DFT results

Calculations on AcIBr2 (Cmcm) with r2SCAN+rVV10 yield a Bader volume averaged over Ac sites of 24.6 Å^3, a Bader volume averaged over I sites of 45.0 Å^3 and a Bader volume averaged over Br sites of 32.9 Å^3.
Calculations on C4H9Br2NO2Pb2 (P-1) with r2SCAN+rVV10 yield a Bader volume averaged over N sites of 10.9 Å^3, a Bader volume averaged over H sites of 6.2 Å^3, a Bader volume averaged over Pb sites of 25.9 Å^3, a Bader volume averaged over C sites of 7.5 Å^3, a Bader volume averaged over O sites of 13.0 Å^3 and a Bader volume averaged over Br sites of 40.3 Å^3.
Calculations on La3IrPt2Sn3 (P-62m) with DFT (r2SCAN) yield a Bader volume averaged over La sites of 21.2 Å^3, a Bader volume averaged over Ir sites of 24.5 Å^3, a Bader volume averaged over Pt sites of 27.6 Å^3 and a Bader volume averaged over Sn sites of 23.1 Å^3.
With r2SCAN+U, we obtain for ZnMnSiO4 (Cmcm) a Bader volume averaged over Zn sites of 10.3 Å^3, a Bader volume averaged over Mn sites of 9.7 Å^3, a Bader volume averaged over Si sites of 2.8 Å^3 and a Bader volume averaged over O sites of 13.5 Å^3.